Simulation summary

Compound & Space group & Case & Method & Remark & Result \\
\hline
K$_3$CrMo$_2$O$_6$ & C2/m, no. 12 & - & GGA-PBEsol & not the ground state & mean K-site bond distance (CN = 6) 2.576 angstrom \\
In$_3$Al$_3$P$_5$As & P3m1, no. 156 & - & BEEF-vdW & - & hole effective mass (harmonic mean over directions) 0.281 m_e \\
ZnIn2S2Se2 & P1 & at 4 GPa & HSE & - & lowest optical phonon frequency at Γ (imaginary shown as negative) 74.13 cm-1 \\
Sc$_2$InY$_3$N$_6$ & P-3m1, no. 164 & - & GGA-PBEsol & - & cell volume per atom 13.0 Å³/atom \\